{"formula": "Y3ZnN", "sg": "Pnma", "case": "Ga substituting for Zn, 1 in 8", "xc": "BEEF-vdW", "remark": "doubtful: it includes the strain energy of another functional's geometry", "ΔE_sub [eV]": -0.61}
{"formula": "dinickel germanide (Ni2Ge)", "sg": "P6_3/mmc", "case": "Fe-for-Ge substitution, 1/12 substitution", "xc": "PET-OMat-S (machine-learned potential)", "ΔE_sub [eV]": 1.09}
{"formula": "calcium iridate (CaIrO3)", "sg": "P6_322", "case": "Rh-for-Ir substitution, 1/6 substitution", "xc": "DFT-LDA", "remark": "doubtful: it includes the strain energy of another functional's geometry", "ΔE_sub [eV]": -0.40}
{"formula": "Ag6SiSO8", "sg": "I4_1/amd", "case": "Zr-for-Ag substitution (5-fold site), 1/12 substitution", "xc": "GGA-PBEsol", "ΔE_sub [eV]": -4.59}